the lead selenide Pb5Se6 (space group R-3m) was studied in r2SCAN+rVV10, where its density of states within about 0.4 eV of the Fermi level equals 0.465 states/eV per atom. Within DFT-HSE06, Zr2TiPt4Si4 (space group Immm) (-1.2% uniaxial strain along [010]) is found to have a density of states within about 0.4 eV of the Fermi level of 0.190 states/eV per atom.